r2SCAN gives hafnium titanium oxide (HfTi3O) (Pm-3m, #221) (partner: Mg(0001)) a work of adhesion Wad on Mg(0001) (r2SCAN) of 2.24 J/m² and a r2SCAN wetting ratio with Mg(0001) of 1.83.

r2SCAN+rVV10 with HSE06 band edges gives Fm-3m Au(111) on R-3m Al4C3(0001) (remark: this method failed a lab check: a barrier's change between two metals on one substrate) an electron injection barrier of 1.32 eV and a hole injection barrier of 0.824 eV.